First-principles data

rutile germania (P4_2/mnm), interstitial silicon atom, chemical potentials referenced to the elemental phases
functional: rev-vdW-DF2 with HSE06 band edges
remark: a lower state may be missing; an unsure finite-size correction; not checked against measurements
defect formation energy E^f for a mid-gap Fermi level: -1.08 eV
equilibrium charge state for a mid-gap Fermi level: 4 e

β-Si3N4 (0001) facet functionalized with NH2 at 6.0/nm² and NH at 6.0/nm², C atom (in C5HF6O2, which has no bond to the surface; bonded to 3 F and C; one of 2 alike) of reacted hexafluoroacetylacetone (enol) (split into C5HF6O2 (with no bond to the surface) and H (on N)), surface coverage 0.67 nm⁻²
functional: r²SCAN on r²SCAN+rVV10 geometries
remark: other products may be lower
Bader atomic charge q(C) in the electronic ground state: 1.80 e
Q_Bader of C (final state, incl. core-hole charge): 0.90 e
gain in QTAIM electron population of the adsorbate due to the core hole (exaggerates the charge transfer): 0.06
initial-state ΔBE(C 1s) range across like atoms (max − min): 0.06 eV

the second transition state in the aqueous cleavage of the Si-Si bond of Si(SiH3)(OH)F-SiH3 (a cluster model of silicon) by OH⁻, 3 further explicit waters, etchant at 1 mol/L, associative path; at this point: Si-Si breaks
functional: B3LYP-D4/C-PCM
Si(central)–Si(leaving) bond length: 3.214 Å
magnitude of the unstable-mode frequency: 58 cm-1

bare, flat fcc Cu(310) surface, (1×1) surface cell
functional: LAK + Boltzmann transport
remark: the same calculation in r2SCAN missed its lab check
surface diffuseness 1 − p (0 = fully specular): 0.499
surface-scattering contribution to the resistivity–thickness product per surface, thick-film limit, averaged over current directions: 6.16 μΩ cm nm
excess resistivity × film thickness per surface, thick-film limit, for current flow along [001]: 6.35 μΩ cm nm
excess resistivity × film thickness per surface, thick-film limit, for current flow along [1-30]: 5.98 μΩ cm nm
diffuse fraction (1 − p) for the unrelaxed atomic positions, 0 for mirror-like reflection: 0.505
(ρ − ρ_bulk)·d per surface of a thick film in the fully diffuse limit: 12.36 μΩ cm nm

Gd-doped monoclinic Hf0.5Zr0.5O2 (P21/c) with Gd on 6.25% of cation sites and charge-compensating vacancies on 1.56% of O sites, fully relaxed, single Hf15Zr15Gd2O63 SQS
functional: r²SCAN+rVV10
monoclinic angle β: 99.2 deg
average volume per cation: 35.24 Å^3

non-crystalline InGaZnO4, O atom (bonded to 1 In and 2 Ga; 3.19 Å from the defect) at an O vacancy holding one H (charge +1; as H on metal; the missing O was bonded to 2 In and 2 Zn; nearest metals In at 2.0 Å, Zn at 2.2 Å, Zn at 2.2 Å, In at 2.6 Å and Zn at 3.2 Å)
functional: HSE06 on r²SCAN geometries
remark: such values missed their lab check; a learned potential made the glass; the sign means little, as η is near 1
¹⁷O quadrupole coupling constant (C_Q): 4.98 MHz

diamond cubic silicon (Fd-3m), substitutional beryllium atom, -2 charge state, 1 × 10²⁰ defects per cm³, excluding phonon scattering by free carriers
functional: r²SCAN + T-matrix and Boltzmann transport
remark: this method missed its lab check on dopants that give free carriers
phonon thermal conductivity degradation (T = 300 K): 19 %
Δ(1/κ) at 300 K: 1.4 m K/kW

wurtzite AlN with Li on 8.33% of the cation sites and V on 8.33% of the cation sites, stress-free, one quasi-random Al40Li4V4N48 cell, single domain
functional: HSE06 hybrid DFT
remark: not checked against measurements; only r2SCAN+rVV10 found the lowest electronic state
piezoelectric coefficient e33: 1.42 C/m²
piezoelectric coefficient e31: -0.59 C/m²
piezoelectric coefficient e15: -0.18 C/m²
clamped-film piezoelectric coefficient e31,f: -1.18 C/m²

amorphous Si2N2O with 1.7 NH2, 3.4 OH and 3.4 NH per nm², etch step (*NH)(*O)SiF2 + HCl(g) → (*O)SiClF2···*NH2 (HCl adding across the Si-N back bond; once the site has reacted with 1 HF), at the Si that starts bonded to F at 1.58, F at 1.60, O at 1.62 and N at 1.68 Å, 1.18 nm² cell
functional: rev-vdW-DF2//r²SCAN+rVV10
remark: r2SCAN+rVV10 missed its lab check on barriers; a higher saddle may lie on the way; a lower path may exist; its edge-sharing tetrahedra may be unusually reactive; one patch of a glass that a learned potential made; one site of one small amorphous model; other bonds change too; the saddle covers only a later part of the step; the saddle covers only part of the step; the surface is metastable, as it has a lower form
backward activation energy E_a,b: 0.20 eV

a-In-Ga-O (cation ratio In:Ga = 1:1), O atom (bonded to 1 In and 2 Ga; 3.05 Å from the defect) (the lower in shift of 2 such) at an O vacancy (charge +2; the missing O was bonded to 1 In and 2 Ga; nearest metals In at 2.1 Å, Ga at 2.2 Å, Ga at 2.3 Å, Ga at 2.7 Å and Ga at 3.2 Å)
functional: r2SCAN meta-GGA
remark: not checked against measurements; a learned potential made the glass; includes a lasting rearrangement of the glass; without the cell's charged background, about 0.2 eV higher per unit of positive charge; with the core hole its sign may differ
initial-state O 1s core-level binding energy shift relative to the O average in the defect-free film: -0.53 eV
ΔE_B(O 1s, initial state) with respect to the same site in the defect-free cell: -0.12 eV

gas-phase reaction Al(CH3)2Cl → Al(CH3)Cl + CH3
functional: a collision-limit estimate on r²SCAN-D4//PBE0-D3(BJ) with Lindemann falloff
remark: not checked against measurements
log₁₀ k_ub (s⁻¹), upper bound at T = 300 °C and p(N2) = 100 Pa: -11.5

amorphous SiBCN with 8% H (modelled as Si28B24N54C8H10), reaction Si-C + HBr → Si-Br + H-C of one molecule with one Si-C bond, at one 1.93 Å bond picked for a low transition state, with the attacked Si bonded to 3 N and 1 C, and the leaving C to 2 B and 2 Si at angles of 95°, 112° and 129° to the bond, with the molecule beside it, before it reacts
functional: r²SCAN+rVV10
remark: the glass is a bond-switching model
net Bader charge of the silicon atom under attack: 2.90 e
net atomic charge of the leaving C from Bader analysis: -2.44 e
Bader charge of the molecule-derived Br: -0.22 e
q_Bader(transferred H): 0.22 e

clean (001)-oriented slab of monoclinic HfO2, etch step *OH + *OH → *O + H2O(g) (H2O forming from OH and a neighbouring OH; once the site has reacted with 2 HBr), cell area 1.06 nm²
functional: r²SCAN+rVV10
remark: the initial surface may have a lower form; the surface is metastable, as it has a lower form
zero-point vibrational energy correction to the activation barrier: -0.08 eV
zero-point correction to the reaction energy to the separated products: -0.10 eV

splitting of chemisorbed SiBrCl3 into adsorbed SiCl3 and a bromine adatom on Si-terminated TaSi2(10-12)
functional: r²SCAN+rVV10//rev-vdW-DF2
remark: the same calculation in rev-vdW-DF2 missed its lab check
reaction barrier measured from the adsorbed reactant: 0.48 eV
apparent activation barrier, referenced to the gas-phase reactant: 0.03 eV

the reaction CH2CHCH2* + O* → CH2CHCH* + OH* on Ru(0001)
functional: rev-vdW-DF2
C-H separation at the saddle point for the dissociating bond: 1.48 Å
transition-state H–O distance for the bond being formed: 1.28 Å
magnitude of the imaginary frequency at the transition state in the rigid-slab approximation: 1574 cm-1
net Bader charge on the adsorbate in the activated complex: -1.15 e
zero-point energy correction to the forward activation energy: -0.14 eV

dissociation of adsorbed AlCl2 into adsorbed AlCl and Cl on the Al/Co-terminated CoAl(110) surface
functional: r²SCAN+rVV10//rev-vdW-DF2
remark: this method puts whole depositions too far uphill; the slab's lower magnetic state isn't used
reaction energy with each species adsorbed separately: -0.38 eV

2H-WS2 (P63/mmc), C on S's site next to a vacancy of W, 2H polytype, at the measured lattice, charge 0, atom: C with 3 S at 1.79 to 1.81 Å and 2 W at 2.21 to 2.62 Å, part of the defect
functional: HSE06 ΔSCF on r²SCAN geometries
remark: such values missed their lab check
C 1s core-level shift with respect to C_S in the -2 charge state: 5.17 eV

monoclinic (P21/c) Hf0.5Zr0.5O2 with Co on 9.38% of the cation sites and compensating vacancies on 4.69% of the O sites, stress-free, one quasi-random Zr15Hf14Co3O61 cell
functional: DFT-LDA
remark: the gap is narrow, which makes responses unsure
orientationally averaged static dielectric constant, clamped cell: 17.9
smallest principal value of ε_r^S (static): 15.8
middle eigenvalue of the static dielectric tensor at fixed strain: 18.6
largest principal static ε_r at constant strain: 19.3

F_O in amorphous In-Ga-Zn-O (In:Ga:Zn = 1:3:2), O site with bonds of 1.79 Å to Ga, 1.94 and 2.10 Å to Zn and 2.41 Å to In before substitution
functional: HISS
remark: a learned potential made the glass; not checked against measurements; one site in one model
reaction energy for filling the oxygen vacancy with ½F2 (charge state 0 → +1, Fermi level at the CBM, negative if favorable): -3.45 eV
reaction energy for filling the oxygen vacancy with ½F2 (charge state +2 → +1, Fermi level at the CBM, negative if favorable): -5.78 eV

α-cristobalite SiO2(101) with 4.9 NH2 per nm², band of the antisymmetric N-H stretch of NH2 bonded to Si (4 modes per cell) at the reacting site after the step N-H* + HfCl4 → N-HfCl3* + HCl, 1.6 nm² cell
functional: rev-vdW-DF2
remark: such values missed their lab check in r2SCAN+rVV10; one of several forms of this termination; the product may have lower forms
harmonic band position averaged over modes with intensities as weights: 3466 cm-1

cyclo[CH2CHCHCHCH2CHCHCH]* + O* → cyclo[CCHCH2CHCHCHCH2CH]* + OH* on Rh(111)
functional: harmonic transition-state theory on RPBE//rev-vdW-DF2
log10 of the forward rate constant in s⁻¹ at 200 °C, per site at unit coverages: -2.9
log10 of the forward rate constant in s⁻¹ at 300 °C, per site at unit coverages: -0.1
log10 of the forward rate constant in s⁻¹ at 400 °C, per site at unit coverages: 1.9
log10 of the reverse reaction rate per site in s⁻¹ at unit coverages and 300 °C: 2.8

reaction cyclo[C(CH2CH3)CHCH(O)CHCHCH]* → PhEt* + O* on Mo(111), PhEt: ethylbenzene
functional: optB88-vdW//rev-vdW-DF2
remark: not checked against measurements
reaction energy with each species adsorbed separately: -1.12 eV

Ga0.75Sc0.25N in the flat-layer P6_3/mmc-type hexagonal structure (planarity imposed), 16.7% of cation sites occupied by Lu, fully relaxed, single Ga28Sc12Lu8N48 SQS
functional: r²SCAN+rVV10
remark: not checked against measurements
energy above the wurtzite phase: 153.9 meV per formula unit

polar orthorhombic ZrO2 (space group Pca2₁), (001) thin film under +3% biaxial strain
functional: DFT (PBEsol)
remark: not checked against measurements
orientationally averaged static dielectric constant, clamped cell: 30.8
through-thickness static dielectric constant at fixed strain: 31.0
tr(ε_∞)/3: 5.51
low-frequency dielectric constant along [100], the long axis, at constant strain: 24.0
low-frequency dielectric constant along [010], clamped cell: 37.4
ε_cc(0) at fixed strain, c being the polar axis: 31.0

clean C54 TiSi2(001) surface, surface Ti atom (bonded to 8 Si, and to Cl and Zr of the adsorbate; level with the adsorbate-free surface's top heavy atom; one of 2 alike) beside intact adsorbed ZrCl4, surface coverage 0.64 nm⁻²
functional: r²SCAN+rVV10
remark: the thin slab distorts; the surface is metastable, as it has a lower form; partly dissociated, with a bond stretched by over 18%
d_min(Ti–Si): 2.59 Å
maximum Ti–Si bond length: 2.86 Å
substrate–adsorbate bond distance d(Ti–Cl): 2.45 Å
substrate–adsorbate bond distance d(Ti–Zr): 3.16 Å

one Ni atom adsorbed on the (111) face of TiN terminated by NH in place of every atom of the next N plane, non-reacted adsorption configuration
functional: r²SCAN+rVV10
remark: this method missed its lab check; an idealized termination
binding energy relative to the free atom (positive = bound): 2.97 eV

Ni2Si (Pnma), (001) surface, outer planes as cut: Ni/Si/Ni/Ni at depths of 0.0/0.4/1.0/1.7 Å, axes: 5.0 × 3.7 × 7.0 Å
functional: r²SCAN+rVV10//rev-vdW-DF2
remark: not checked against measurements
workfunction: 4.59 eV
lab value: Ni2Si (Pnma): work function = 4.94 eV

boron nitride (BN) (F-43m), interstitial zinc atom, chemical potentials referenced to the elemental phases
functional: HSE06 hybrid DFT
remark: a lower state may be missing; the guest may have taken a host atom's site; not checked against measurements
ΔE_f(q = 0) with the Fermi energy at the VBM: 15.08 eV

N_O in amorphous In-Ga-Zn-O (In:Ga:Zn = 3:2:1), at an O site originally bonded to Ga at 1.88 Å, Zn at 2.15 Å, In at 2.17 Å, Ga at 2.25 Å
functional: DD-PBE0
remark: a learned potential made the glass; not checked against measurements, and a related check on crystals missed; a single hole may be bound too weakly; one site in one model
defect correlation energy U_eff: 0.14 eV

one Mg atom on free-standing monolayer h-BN with a single B vacancy whose 3 rim atoms are replaced by O
functional: HSE06+rVV10 on r²SCAN+rVV10 geometries
remark: not checked against measurements
cross-layer diffusion barrier starting at the landing site: 2.91 eV

AgSr (Pnma), r2SCAN-optimized geometry with lattice parameters b < c < a
functional: PBEsol + Boltzmann transport with a constant mean free path
remark: the same calculation in r2SCAN missed its lab check
ordinary Hall effect (OHE) coefficient in a weak a-axis magnetic field at 295 K (negative for electrons): 3.83 ×10⁻¹⁰ m³/C
initial slope dρ_H/dB of the ordinary Hall resistivity for B ∥ b at 295 K (negative if electron-like): -2.33 ×10⁻¹⁰ m³/C
low-field ordinary R_H (295 K, H ∥ c): 0.688 ×10⁻¹⁰ m³/C
ordinary Hall effect (OHE) coefficient averaged over orientations at 295 K (weak field, negative for electrons): 0.730 ×10⁻¹⁰ m³/C

the gas-phase reaction SiH3(NEt2) → SiH3(NHEt) + C2H4
functional: transition-state theory on PBE0-D3(BJ)
remark: not checked against measurements
common logarithm of the unimolecular rate coefficient in the high-pressure limit (s⁻¹), 200 °C: -18.1
common logarithm of the unimolecular rate coefficient in the high-pressure limit (s⁻¹), 300 °C: -12.6
common logarithm of the unimolecular rate coefficient in the high-pressure limit (s⁻¹), 400 °C: -8.7